crystal, space group, functional, remark, formation energy referenced to the Pm-3m phases of Co3Ni and Pt3Ni [meV per atom]
Co3Pt3Ni2, Fmmm, r2SCAN, doubtful: the cell and its end members may not have kept one structure, -62.35
Co5PtNi2, I4/mmm, LDA, doubtful: it includes the strain energy of another functional's geometry, 7.24